Simulation summary

Q: What does PBE give for Mn₂CoBGe (I4/mcm, No. 140)?
A: The lattice constant a is 5.312 Å and the lattice constant c is 7.946 Å.

Q: What does PBE give for Ca₂MgPbGe₂ (P-4m2, No. 115) (-1.2% biaxial strain in the (110) plane)?
A: The lattice constant a is 5.034 Å, the lattice constant c is 6.734 Å, the density is 4.448 g/cm³, the mean distance to the nearest neighbour is 3.018 Å, the shortest distance from Ca to its first shell of neighbours is 3.060 Å and the longest distance from Ca to its first shell of neighbours is 3.592 Å.

Q: What does r2SCAN give for Hf₂WVO₈ (Cmmm, No. 65)?
A: The lattice constant a is 6.710 Å, the lattice constant b is 6.764 Å, the lattice constant c is 6.280 Å, the density is 8.387 g/cm³ and the mean distance to the nearest neighbour is 1.975 Å.

Task: estimate the PBEsol result for ScInAl₂O₆ (P-3m1, No. 164).
Answer: lattice constant a 3.240 Å, lattice constant c 11.70 Å, density 4.836 g/cm³ and mean distance to the nearest neighbour 1.925 Å